Calculated properties

regular Ga–O bond, near-interface, SiO$_{2}$ on GaN polar faces, 0.0 Å into the GaN from interface 1, the Ga face, (0001), of GaN against SiO2, total charge 0, reaction: Ga-O + H2O → Ga-OH + H-O by HISS (remark: one path at one site in one model; the end is hardly a minimum; not checked against measurements) -> final-state energy relative to the isolated neutral site and gas-phase H$_{2}$O -1.27 eV